r2SCAN+rVV10//rev-vdW-DF2 run on NH2* + O* → NH* + OH* step on the (0001) surface of Ru (remark: the same calculation in rev-vdW-DF2 missed its lab check) finished: activation energy relative to the separately adsorbed reactants = 1.40 eV
optB88-vdW//rev-vdW-DF2 run on reaction Al(CH3CH(CH2)CH3)2* + ScCp2Cl* → Al(CH3CH(CH2)CH3)2Cl* + ScCp2* on Al/Sc-terminated Al3Sc(111) (remark: the same calculation in rev-vdW-DF2 missed its lab check) finished: activation energy relative to the separately adsorbed reactants = 0.50 eV
RPBE//rev-vdW-DF2 run on MoCl4* + BH2* → MoCl3* + BH2Cl* on Mo(110) (remark: only an estimate, as no saddle converged) finished: activation energy relative to the separately adsorbed reactants = 1.15 eV
rev-vdW-DF2 run on surface reaction TaBr* + H* → Ta* + HBr* on the Si-terminated TaSi2(10-12) surface (remark: this method missed its lab check; the saddle is mainly another motion than the bond's breaking) finished: activation energy relative to the separately adsorbed reactants = 2.78 eV